Crystal; Space group; Case; Theory; Remark; Spin-up minus spin-down p occupation in the atom's PAW sphere [electrons]
wurtzite GaN; P63mc; interstitial F next to interstitial F, charge -1, spin 1/2, about Cs symmetry, nucleus: N with 4 Ga at 1.92 to 1.97 Å, 2.69 Å from the atom with the most spin, mean of 2 alike; HSE06; -; 0.035
quartz (SiO2); P3221; (Vac_O–Zr_Si) defect complex, charge -1, spin 1/2, about C1 symmetry, nucleus: O with 2 Si at 1.60 to 1.62 Å, 3.63 Å from the atom with the most spin; HSE06; -; 0.003
baddeleyite-type HfO2; -; Cr_Hf, charge +1, spin 1/2, about C1 symmetry, nucleus: O with 1 Cr at 1.83 Å and 2 Hf at 2.10 to 2.12 Å, 1.83 Å from the atom with the most spin; HSE06; -; -0.026
baddeleyite (ZrO2); -; N_i, charge 0, spin 1/2, about C1 symmetry, nucleus: O with 1 N at 1.38 Å and 3 Zr at 2.18 to 2.35 Å, 1.38 Å from the atom with the most spin; HSE06; this charge is never the stable one; 0.165
bixbyite In2O3; Ia-3; N_O, charge +3, spin 1, about C1 symmetry, nucleus: O with 1 N at 1.26 Å and 1 In at 2.37 Å, 1.26 Å from the atom with the most spin; HSE06; -; 0.469
rutile TiO2; P42/mnm; Cu on Ti's site, charge +2, spin 5/2, about C1 symmetry, nucleus: O with 1 Cu at 1.97 Å and 2 Ti at 2.13 to 2.16 Å, 1.97 Å from the atom with the most spin, mean of 3 alike; HSE06; a lower, rearranged state exists; 0.830
α-Al2O3; -; Sb_Al, charge -3, spin 1/2, about C1 symmetry, nucleus: O with 4 Al at 1.82 to 2.00 Å, 3.0 Å from the atom with the most spin; HSE06; this charge is never the stable one; 0.033
tetragonal SrTiO3; I4/mcm; Al on Ti's site, charge +1, spin 1, about C1 symmetry, nucleus: O with 2 Ti at 1.96 Å and 2 Sr at 2.62 to 2.71 Å, 2.71 Å from the atom with the most spin, mean of 2 alike; HSE06; some of the distortion may be the host's own; 0.054
B4 ZnO; -; Sn_Zn, charge +1, spin 1/2, about C3v symmetry, nucleus: O with 4 Zn at 1.95 to 1.97 Å, 4.99 Å from the atom with the most spin, mean of 3 alike; HSE06; probably depends on the cell's size; 0.003
ZnGaInO₄; P2/m; substitutional Tc on the Ga site, Ga and Zn ordered in rows, charge +2, spin 1, about Cs symmetry, nucleus: O with 1 Tc at 1.83 Å, 1 Ga at 2.01 Å and 1 Zn at 2.11 Å, 1.83 Å from the atom with the most spin, mean of 2 alike; HSE06; -; 0.064
Si2N2O; Cmc21; Al on Si's site, charge +1, spin 1, about C1 symmetry, nucleus: O with 2 Si at 1.60 to 1.64 Å, 2.65 Å from the atom with the most spin, mean of 2 alike; HSE06; -; 0.025
beta-Si3N4; P63/m; (Vac_N–C_N) defect complex, charge -1, spin 1/2, on the N site with 3 Si at a mean 1.73 Å and the N site with 3 Si at a mean 1.74 Å, about Cs symmetry, nucleus: N with 3 Si at 1.72 to 1.78 Å, 4.55 Å from the atom with the most spin; HSE06; -; 0.031
wurtzite AlN; P63mc; B on Al's site next to a vacancy of Al, charge -2, spin 1/2, about C1 symmetry, nucleus: N with 1 B at 1.59 Å and 2 Al at 1.94 to 1.95 Å, with the most spin; HSE06; -; 0.530
beta-Ga2O3; C2/m; vacancy of Ga, charge -1, spin 1, on the Ga site with 4 O at a mean 1.84 Å, about C2h symmetry, nucleus: O with 4 Ga at 1.88 to 2.10 Å, 2.74 Å from the atom with the most spin, mean of 4 alike; HSE06; -; 0.022
hafnon (HfSiO4); -; (H_i–H_i) defect complex, charge -1, spin 1/2, about C2 symmetry, nucleus: O with 1 Si at 1.70 Å and 2 Hf at 2.10 to 2.22 Å, 2.57 Å from the atom with the most spin, mean of 2 alike; HSE06; this charge is never the stable one; 0.013
C; Fd-3m; O on C's site next to a vacancy of C, charge 0, spin 1, about C3v symmetry, nucleus: O with 3 C at 1.53 Å, part of the defect, 2.73 Å from the atom with the most spin; HSE06; -; 0.003
diamond cubic Si; -; (O_i–Vac_Si) defect complex, charge -1, spin 1/2, about C2v symmetry, nucleus: O with 2 Si at 1.68 Å, part of the defect, 3.05 Å from the atom with the most spin; HSE06; -; 0.010
rutile SnO2; P42/mnm; Ti on Sn's site, charge +1, spin 1/2, about C2v symmetry, nucleus: O with 1 Ti at 1.97 Å and 2 Sn at 2.09 Å, 2.79 Å from the atom with the most spin, mean of 4 alike; HSE06; -; 0.021
HfZrO4; Pc; Cu on Hf's site, polar orthorhombic phase, Hf and Zr in alternate (001) planes, charge 0, spin 3/2, about C1 symmetry, nucleus: O with 1 Cu at 1.96 Å and 2 Zr at 2.03 to 2.15 Å, 1.96 Å from the atom with the most spin; HSE06; a lower, rearranged state exists; 0.185
rutile GeO2; P42/mnm; vacancy of Ge next to a vacancy of O, charge -1, spin 1/2, about Cs symmetry, nucleus: O with 3 Ge at 1.87 to 1.92 Å, 2.65 Å from the atom with the most spin, mean of 2 alike; HSE06; -; 0.016